Computed values

trigonal Pt₉LiAg₂ in P3̄m1, #164, biaxially strained by +0.8% in the (0001) plane / r²SCAN / out-of-plane strain ε⊥ for the (0001) orientation: -0.752 %
trigonal Ru₂Ga₂Ge in P3̄m1, #164 / MACE-MPA-0 (machine-learned potential) (remark: without LO-TO splitting) / highest optical phonon frequency at Γ: 232 cm^-1